formula & case & functional & remark & result \\
\hline
hydroxylated m-ZrO₂(1̄11) with 4.5 × 10¹⁴ bridging OH/cm² & butanal adsorbed, supercell area 1.33 nm², p_gas = 10 Pa & transition-state theory on r²SCAN+rVV10 & not checked against measurements; includes a rearrangement of the surface & log10(θ) at adsorption-desorption equilibrium for the intact molecule, 250 °C, reactions ignored -2.8 \\
bare TiN(100) & bis(ethylcyclopentadienyl)ruthenium adsorbed on a full inhibitor layer of benzotriazole (bound by benzotriazole → C6H4N3* + ½ H2; 5.0 per nm²), 1.78 nm² cell, gas at 10 Pa & transition-state theory on r²SCAN+rVV10 & not checked against measurements; with estimated vibrations & log10(θ) at adsorption-desorption equilibrium for the intact molecule, 250 °C, reactions ignored -8.6 \\
amorphous Si₃N₄ with 4.3 NH₂ and 4.3 NH per 100 Å² of surface & bis(acetylacetonato)dioxomolybdenum adsorbed on a full inhibitor layer of acetic acid (bound by AcOH + NH2* → C2H3O2* + NH3; 4.3 per nm²), less one molecule per cell,, supercell area 1.16 nm², p_gas = 10 Pa & transition-state theory on HSE06-D3(BJ)//r²SCAN+rVV10 & not checked against measurements; crowded by its periodic images; one patch of a glass that a learned potential made; the slab has a lower form; with estimated vibrations & log10(θ) at adsorption-desorption equilibrium for the intact molecule, 250 °C, reactions ignored -4.6 \\
a-MoO₃ surface (4.1 OH nm⁻²) representing the native oxide of molybdenum & tetrakis(dimethylamido)hafnium adsorbed on a full inhibitor layer of ethanol (bound by EtOH + OH* → C2H5O* + H2O; 3.4 per nm²), less one molecule per cell,, supercell area 1.46 nm², p_gas = 10 Pa & transition-state theory on HSE06-D3(BJ)//r²SCAN+rVV10 & not checked against measurements; a structure isn't fully relaxed; one patch of a glass that a learned potential made; with estimated vibrations & log10(θ) at adsorption-desorption equilibrium for the intact molecule, 250 °C, reactions ignored 0.0 \\
amorphous HfO2 with 6.7 OH per nm² & tricarbonyl(trimethylenemethane)ruthenium adsorbed on a full inhibitor layer of butylphosphonic acid (bound by BuPO3H2 + OH* → PC4H10O3* + H2O; 3.3 per nm²), 1.19 nm² cell, gas at 10 Pa & transition-state theory on ωB97M-V//r²SCAN+rVV10 & not checked against measurements; one patch of a glass that a learned potential made; with estimated vibrations & log10(θ) at adsorption-desorption equilibrium for the intact molecule, 250 °C, reactions ignored -8.3 \\
Mo(110) (clean surface) & MoO2Cl2 adsorbed on a full inhibitor layer of acetic acid (bound by AcOH → C2H3O* + O* + ½ H2; 3.9 per nm²), supercell area 1.54 nm², p_gas = 10 Pa & transition-state theory on rev-vdW-DF2//r²SCAN+rVV10 & not checked against measurements; with estimated vibrations & log10(θ) at adsorption-desorption equilibrium for the intact molecule, 400 °C, reactions ignored -2.1 \\
Ru(0001) (clean surface) & (2,4-dimethylpentadienyl)(ethylcyclopentadienyl)ruthenium adsorbed on a full inhibitor layer of 3-hexyne (bound by hexyne → C6H9* + ½ H2; 3.2 per nm²), supercell area 1.57 nm², p_gas = 10 Pa & transition-state theory on optB88-vdW//r²SCAN+rVV10 & not checked against measurements; with estimated vibrations & log10(θ) at adsorption-desorption equilibrium for the intact molecule, 250 °C, reactions ignored -7.4 \\
W(110) (clean surface) & SiH2I2 adsorbed on a full inhibitor layer of (dimethylamino)trimethylsilane (bound by SiMe3(NMe2) → SiC5H14N* + ½ H2; 2.0 per nm²), less one molecule per cell,, supercell area 1.48 nm², p_gas = 10 Pa & transition-state theory on rev-vdW-DF2//r²SCAN+rVV10 & not checked against measurements; with estimated vibrations & log10(θ) at adsorption-desorption equilibrium for the intact molecule, 400 °C, reactions ignored 0.0 \\
amorphous Ta2O5 with 4.7 OH per nm² & MoO2Cl2 adsorbed, 1.27 nm² cell, gas at 10 Pa & transition-state theory on r²SCAN+rVV10 & not checked against measurements; includes a surface proton's move; one patch of a glass that a learned potential made; the slab has a lower form & log10(θ) at adsorption-desorption equilibrium for the intact molecule, 250 °C, reactions ignored 0.0 \\
amorphous SiO2 with 4.1 OH per nm² & methoxo(methyl)bis(methylcyclopentadienyl)hafnium adsorbed on a full inhibitor layer of acetic acid (bound by AcOH + OH* → C2H3O2* + H2O; 3.4 per nm²), 1.45 nm² cell, gas at 10 Pa & transition-state theory on HSE06-D3(BJ)//r²SCAN+rVV10 & not checked against measurements; one patch of a glass that a learned potential made; the slab has a lower form; with estimated vibrations & log10(θ) at adsorption-desorption equilibrium for the intact molecule, 250 °C, reactions ignored -7.0 \\
Cu₂O(100) with a bridging OH density of 5.6 nm⁻², as a model of the native oxide on Cu & H2O adsorbed on a full inhibitor layer of acetic acid (bound by AcOH + OH* → C2H3O2* + H2O; 5.6 per nm²), supercell area 1.43 nm², p_gas = 10 Pa & transition-state theory on rev-vdW-DF2//r²SCAN+rVV10 & r2SCAN+rVV10 missed its lab check on layers' densities and losses; the reference surface relaxed to a lower form & log10(θ) at adsorption-desorption equilibrium for the intact molecule, 250 °C, reactions ignored -9.7 \\
Cu(100) (clean surface) & HfCl4 adsorbed on a full inhibitor layer of (dimethylamino)trimethylsilane (bound by SiMe3(NMe2) → SiC5H14N* + ½ H2; 2.0 per nm²), supercell area 1.01 nm², p_gas = 10 Pa & transition-state theory on rev-vdW-DF2//r²SCAN+rVV10 & not checked against measurements; it binds more strongly between the inhibitors; rates may be too high at low temperature; with estimated vibrations & log10(θ) at adsorption-desorption equilibrium for the intact molecule, 250 °C, reactions ignored -5.6 \\
amorphous Al₂O₃ with 7.2 OH/nm² & (cyclopentadienyl)trimethoxohafnium adsorbed, supercell area 1.11 nm², p_gas = 10 Pa & transition-state theory on ωB97M-V//r²SCAN+rVV10 & not checked against measurements; one patch of a glass that a learned potential made; the slab has a lower form & log10(θ) at adsorption-desorption equilibrium for the intact molecule, 250 °C, reactions ignored -0.1 \\
a-WO₃ with 4.1 OH/nm² (W native oxide model) & MoO2Cl2 adsorbed on a full inhibitor layer of bis(dimethylamino)dimethylsilane (bound by SiMe2(NMe2)2 + 2 H* → SiC4H13N* + C2H7N; 2.0 per nm²), supercell area 1.46 nm², p_gas = 10 Pa & transition-state theory on optB88-vdW//r²SCAN+rVV10 & not checked against measurements; one patch of a glass that a learned potential made; other bonds change too; with estimated vibrations & log10(θ) at adsorption-desorption equilibrium for the intact molecule, 400 °C, reactions ignored -6.9 \\
bare C54-phase TiSi₂(001) & bis(2,4-dimethylpentadienyl)ruthenium adsorbed, supercell area 1.57 nm², p_gas = 10 Pa & transition-state theory on optB88-vdW//r²SCAN+rVV10 & not checked against measurements; crowded by its periodic images; includes a rearrangement of the surface; the adsorbed molecule has a nearly broken bond; the slab has a lower form & log10(θ) at adsorption-desorption equilibrium for the intact molecule, 250 °C, reactions ignored 0.0 \\
amorphous Si₂N₂O functionalized with NH₂ at 1.7/nm², OH at 3.4/nm² and NH at 3.4/nm² & HfCl4 adsorbed on a full inhibitor layer of (dimethylamino)trimethylsilane (bound by SiMe3(NMe2) + H* → SiC3H9* + C2H7N; 2.5 per nm²), less one molecule per cell,, supercell area 1.18 nm², p_gas = 10 Pa & transition-state theory on r²SCAN+rVV10 & not checked against measurements; one patch of a glass that a learned potential made; the slab has a lower form; with estimated vibrations & log10(θ) at adsorption-desorption equilibrium for the intact molecule, 250 °C, reactions ignored -3.9 \\
Pt(111) (clean surface) & MoCl5 adsorbed on a full inhibitor layer of aniline (bound by aniline → aniline*; 1.8 per nm²), less one molecule per cell,, supercell area 1.67 nm², p_gas = 10 Pa & transition-state theory on r²SCAN+rVV10 & not checked against measurements; with estimated vibrations & log10(θ) at adsorption-desorption equilibrium for the intact molecule, 400 °C, reactions ignored 0.0 \\
amorphous InGaZnO4 with 6.9 OH per nm² & HfCl4 adsorbed on a full inhibitor layer of (dimethylamino)trimethylsilane (bound by SiMe3(NMe2) + H* → SiC3H9* + C2H7N; 3.4 per nm²), less one molecule per cell,, 1.16 nm² cell, gas at 10 Pa & transition-state theory on HSE06-D3(BJ)//r²SCAN+rVV10 & not checked against measurements; it binds more strongly between the inhibitors; one patch of a glass that a learned potential made; the slab has a lower form; with estimated vibrations & log10(θ) at adsorption-desorption equilibrium for the intact molecule, 250 °C, reactions ignored -7.2 \\
amorphous TiO₂ with 4.1 OH/nm² & tetrakis(dimethylamido)hafnium adsorbed on a full inhibitor layer of aniline (bound by aniline + OH* → C6H6N* + H2O; 2.7 per nm²), supercell area 1.46 nm², p_gas = 10 Pa & transition-state theory on rev-vdW-DF2//r²SCAN+rVV10 & not checked against measurements; one patch of a glass that a learned potential made; with estimated vibrations & log10(θ) at adsorption-desorption equilibrium for the intact molecule, 250 °C, reactions ignored -1.9 \\
4H-SiC(0001) surface with one OH group bonded to each topmost Si & aniline adsorbed, supercell area 0.98 nm², p_gas = 10 Pa & transition-state theory on ωB97M-V//r²SCAN+rVV10 & not checked against measurements; on the hexagonally stacked one of this polytype's two terraces & log10(θ) at adsorption-desorption equilibrium for the intact molecule, 250 °C, reactions ignored -7.1 \\